DFT results

Mn4Co3Ni (P4/mmm), (110) surface, 10.0 Å film / DFT-r2SCAN / surface energy per unit area 2.37 J/m²
LaZnAl (Pnma), (110) surface, 7.9 Å film / DFT-HSE06 (remark: doubtful: it includes the strain energy of another functional's geometry) / surface energy per unit area 1.34 J/m²
tetragonal SnCdSe2 (110) (P4/mmm), 11.6 Å thick layer / MACE-MPA-0 (machine-learned potential) / surface energy per unit area 0.15 J/m²
orthorhombic Ag2Cu7 (110) (Immm), 8.4 Å thick layer / DFT-r2SCAN / surface energy per unit area 1.33 J/m²